DFT results

## Sr₃Zn₃Si (space group C2/m)
DFT (r2SCAN) results
atomic volume: 27.1 Å³ per atom

## GdErAg₂S₄ (space group Cmm2)
DFT (r2SCAN) results
atomic volume: 21.9 Å³ per atom

## Rb₂K₅Au₅O₂ (space group Immm)
DFT (r2SCAN) results
atomic volume: 28.8 Å³ per atom

## Eu₃V₂O₈ (space group C2)
DFT (r2SCAN) results
atomic volume: 13.6 Å³ per atom